DFT results

At the BLYP level, molybdenum dioxide (MoO2) (space group Fm-3m) shows a magnetization M of 0.67 μB/atom.

At the PET-OMat-S (machine-learned potential) level, IrCuZnGa (space group I-4m2) shows a cell volume per atom of 13.8 Å^3/atom.

At the r2SCAN+D3(BJ) level, Ta2WTe3S3 (space group Cm) shows a formation energy from the elements of -0.69 eV atom⁻¹.

According to r2SCAN meta-GGA, SrCdSCl2 (space group P2/m) has a theoretical bandgap energy of 2.38 eV.

According to PET-OMAD-S (machine-learned potential), IrRh6In (space group P4/mmm) (+3% uniaxial strain along [001]) has an energy difference ΔE with respect to the unstrained lattice of 9.735 meV per atom and an axial stress under uniaxial loading (tensile positive) of 7.326 GPa.

At the DFT-LDA level, MgGa (space group C2/m) (+0.8% uniaxial strain along [001]) (remark: doubtful: the cells may differ in a second way, such as a distortion that only some of them made, so their differences needn't come from the stated change) shows a density of states within about 0.2 eV of the Fermi energy of 0.378 states/eV per atom and a mean Fermi speed of 10.26 10⁵ m/s.

At the BEEF-vdW level, Co3PtGe4 (space group C2/m) (on the lattice of Co3NiGe4) shows a theoretical bandgap energy of 0.00 eV.

At the HSE06 hybrid DFT level, Cs2AgRhCl6 (space group Fm-3m) shows a formation energy from the elements of -1.33 eV atom⁻¹.

According to DFT (PBEsol), UOsGa5 (space group P4/mmm) has a magnetization M of 0.00 μB/atom.

According to DFT (PBEsol), Ni2TeSe6 (space group P-31m) has a crystal density of 6.746 g/cm^3, an avg. NN distance rNN of 2.469 angstrom, a unit-cell edge length a of 6.468 angstrom, a unit-cell parameter c of 4.884 angstrom and an average of the 6 shortest interatomic distances from the Ni site of 2.431 angstrom.

According to PBE0, SnSi3O8 (space group C2) has a theoretical Eg (direct) of 6.479 eV.

According to r2SCAN meta-GGA, Pd2Cu2Sn (space group C2/m) (+1% biaxial strain in the (001) plane) has a longest Pd–neighbour distance in the first coordination sphere of 2.906 angstrom and a strain perpendicular to the (001) plane of -1.790 %.

At the optB88-vdW level, palladium diselenide (PdSe2) (space group P21/c) (-2% biaxial strain in the (010) plane) (remark: doubtful: the gap is so narrow that the bands may be crossed or inverted) shows a theoretical Eg (direct) of 0.323 eV.

According to HSE06 hybrid DFT, CsAgPdSe2 (space group Imm2) has a crystal density of 5.499 g/cm^3, an avg. NN distance rNN of 2.751 angstrom, a unit-cell edge length a of 3.791 angstrom, a unit-cell parameter b of 8.068 angstrom, a unit-cell parameter c of 9.974 angstrom and an average of the 17 shortest interatomic distances from the Ag site of 3.956 angstrom.

At the r2SCAN meta-GGA level, ilmenite-type ZnSnO3 (space group R-3) (at 10 GPa) shows an electron band mass of 0.24 m_0.

According to r2SCAN meta-GGA, InB4PSb4 (space group I-4) has a formation energy from the elements of 0.29 eV atom⁻¹.

At the mBEEF level, Cr2AgS4 (space group Fd-3m) (spins parallel) shows a cell volume per atom of 18.8 Å^3/atom.

According to HSE06+BSE, LaAlF6 (space group Fm-3m) (+2% uniaxial strain along [110], other dimensions held) (remark: doubtful) has an electron–hole binding energy of the lowest direct excitonic state of 2.858 eV, a lowest bright exciton energy of 6.481 eV and a refractive index at λ = 589 nm from the Bethe–Salpeter equation of 1.412.

According to HSE06+D3(BJ), C15H7Cl2N4O2 (space group P21/c) (at 1 GPa) has a theoretical Eg (direct) of 0.770 eV and a hole effective mass (harmonic mean over directions) of 1.445 m_0.

According to HSE06 hybrid DFT, Zr6FeSb2 (space group P-62m) has a theoretical bandgap energy of 0.00 eV.

At the PET-OMAD-S (machine-learned potential) level, Pd4AuIn (space group C2/m) shows a cell volume per atom of 15.6 Å^3/atom.

According to PET-OMat-S (machine-learned potential), Ru5CoNi2 (space group I4/mmm) (at 8 GPa) has a cell volume per atom of 12.4 Å^3/atom.

According to GW (G₀W₀@r2SCAN), Sr2FeAsO6 (space group I4/m) (spins alternating (110) planes) (remark: doubtful: differences from other cells or methods may come from unequal k-meshes, smearings or other settings) has a photon energy at which the absorption coefficient reaches 10 μm⁻¹ of 3.786 eV, a reflectance at 589 nm of 16.68 %, a n(589 nm) of 2.381, a n(193 nm) of 1.570 and an optical constant k at λ = 193 nm of 0.807.

According to r2SCAN meta-GGA, ZrSc2Ti3Sn3 (space group Amm2) has a cell volume per atom of 21.2 Å^3/atom.

According to HSE06 hybrid DFT, lead zirconate (PbZrO3) (space group R-3c) (+3% shear strain between [1-100] and [0001]) has an avg. NN distance rNN of 2.188 angstrom, a shortest bond length from O to its first coordination sphere of 2.088 angstrom and a longest O–neighbour distance in the first coordination sphere of 2.113 angstrom.

According to SevenNet-0 (machine-learned potential), Ir2AgRu4 (space group Imm2) (remark: doubtful: it relaxed to a cell whose proportions differ from the given one's by over 8%) has a cell volume per atom of 15.0 Å^3/atom.

At the rev-vdW-DF2 level, NaCaTlSn (space group F-43m) shows a bulk modulus B0 of 32 GPa.

At the WC level, LiS (space group F-43m) shows a theoretical bandgap energy of 0.00 eV.

At the DFT (PBEsol) level, Hf3Ta2C3N2 (space group I4/mmm) shows a cell volume per atom of 11.4 Å^3/atom.

According to DFT (PBEsol), AuAl (space group P213) (remark: doubtful: the cell is unstable against strain in DFT) has a C11 of 58.80 GPa, a C12 of 148.8 GPa and a C44 of 18.40 GPa.

At the HSE06 hybrid DFT level, CrAuSe4 (space group P2/m) (spins up-up-down) shows a magnetization M of 0.17 μB/atom.

According to EAM (force field), Ti2MoPt (space group P4/mmm) has a G_VRH of 59.09 GPa, a modulus of elasticity (Hill average) of 159.0 GPa, a C11 of 217.3 GPa, a C12 of 145.6 GPa, a C13 of 152.6 GPa and a C33 of 208.4 GPa.